DFT results

Task: estimate the HSE result for trigonal B<sub>2</sub>O<sub>6</sub>V<sub>3</sub> (P-31c, No. 163).
Answer: magnetic moment 0.00 μB/atom

Task: estimate the r²SCAN result for tetragonal Al<sub>2</sub>Ir<sub>2</sub>PtSbTa<sub>3</sub> (P-4m2, No. 115).
Answer: magnetic moment 0.00 μB/atom

Q: What does vdW-DF-cx give for 1T-GeS2 (P-3m1)?
A: The magnetic moment is 0.00 μB/atom.

Q: What does r²SCAN give for orthorhombic O<sub>5</sub>SiTl<sub>2</sub> (Pnnm, No. 58)?
A: The magnetic moment is 0.00 μB/atom.

Q: What does r²SCAN give for rhombohedral C<sub>4</sub>NZr<sub>5</sub> (R-3m, No. 166)?
A: The magnetic moment is 0.00 μB/atom.

Task: estimate the r2SCAN+U result for triclinic Al<sub>3</sub>Mo<sub>4</sub>O<sub>20</sub>U (P1, No. 1).
Answer: magnetic moment 0.00 μB/atom

Task: estimate the r2SCAN+rVV10 result for tetragonal Cs<sub>2</sub>Nb<sub>3</sub>O<sub>10</sub>Sr<sub>2</sub> (I4/mmm, No. 139).
Answer: magnetic moment 0.00 μB/atom

Task: estimate the r2SCAN+rVV10 result for trigonal Ba<sub>3</sub>K<sub>2</sub>Na<sub>4</sub>O<sub>6</sub> (P-3m1, No. 164).
Answer: magnetic moment 0.00 μB/atom

Task: estimate the r²SCAN result for rhombohedral Bi<sub>2</sub>C<sub>2</sub>HfTi<sub>2</sub> (R-3m, No. 166).
Answer: magnetic moment 0.00 μB/atom

Task: estimate the r2SCANh result for tetragonal Be<sub>15</sub>Mg<sub>15</sub>S<sub>32</sub>Tl<sub>2</sub> (P-4, No. 81).
Answer: magnetic moment 0.00 μB/atom

Q: What does r²SCAN give for Sc2SbAs (P4/nmm)?
A: The magnetic moment is 0.00 μB/atom.

Task: estimate the r²SCAN result for trigonal La<sub>2</sub>NaS<sub>3</sub> (P-3m1, No. 164).
Answer: magnetic moment 0.00 μB/atom

Task: estimate the r2SCAN+rVV10 result for InZr3S6 (R-3).
Answer: magnetic moment 0.00 μB/atom

Task: estimate the r²SCAN result for monoclinic As<sub>2</sub>Mo<sub>2</sub>O<sub>12</sub>Sr (P2<sub>1</sub>/c, No. 14).
Answer: magnetic moment 0.00 μB/atom

Q: What does r²SCAN give for trigonal Bi<sub>3</sub>N<sub>6</sub>Nb<sub>8</sub> (P-3, No. 147)?
A: The magnetic moment is 0.00 μB/atom.

Q: What does r²SCAN give for monoclinic Cs<sub>12</sub>O<sub>3</sub>Te<sub>2</sub> (Pm, No. 6)?
A: The magnetic moment is 0.00 μB/atom.

Task: estimate the r²SCAN result for monoclinic Hf<sub>2</sub>N<sub>10</sub>Ta<sub>6</sub>Y (Pm, No. 6).
Answer: magnetic moment 0.00 μB/atom

Q: What does r2SCAN+rVV10 give for triclinic As<sub>3</sub>OsPt<sub>3</sub>Sb<sub>3</sub>Te<sub>2</sub> (P1, No. 1)?
A: The magnetic moment is 0.00 μB/atom.

Q: What does r2SCAN+U give for tetragonal ferrous niobate (P4<sub>2</sub>/mnm, No. 136)?
A: The magnetic moment is 0.00 μB/atom.

Q: What does r²SCAN give for La2N3H3 (Pnma)?
A: The magnetic moment is 0.00 μB/atom.

Q: What does r²SCAN give for rhombohedral Cu<sub>3</sub>Ga<sub>4</sub>PS<sub>6</sub> (R3, No. 146)?
A: The magnetic moment is 0.00 μB/atom.

Task: estimate the r²SCAN result for rhombohedral AlBe<sub>3</sub>N<sub>3</sub> (R3m, No. 160).
Answer: magnetic moment 0.00 μB/atom

Q: What does r²SCAN give for tetragonal GdO<sub>16</sub>TaZr<sub>6</sub> (I-4m2, No. 119) (remark: the magnetic order is undecided)?
A: The magnetic moment is 0.29 μB/atom.

Q: What does r²SCAN give for hexagonal AsSr (P-62m, No. 189)?
A: The magnetic moment is 0.00 μB/atom.